cubic carbon (C) in Fd3̄m, mode I cleavage on (310), atoms of one plane partitioned between the two half-crystals | r2SCAN meta-GGA | elastic stiffness C′_33 (x′_3 along the plane normal): 1150 GPa